crystal  system  method  remark  segregation energy from the film's middle (negative if favorable) [eV per Si]
freestanding (111)-oriented monoclinic HfO2 (P21/c) thin film with a thickness of 6 cation layers  clean surfaces, 1 substitutional Si for Hf in a 49 Å² lateral cell, dopants in the second cation layer  PBEsol on r²SCAN+rVV10 geometries  the same calculation in r2SCAN+rVV10 missed its lab check  -0.435
a free-standing (100) film of 6 cation layers cut from β (C2/m) Ga2O3  indexed on a 12.2 × 3.0 × 5.8 Å cell, 2×1 cell, bare, doped with 1 Si for Ga and 1 N for O per 35 Å² cell, dopants in the second cation layer  LDA on r²SCAN+rVV10 geometries  the same calculation in r2SCAN+rVV10 missed its lab check  -0.142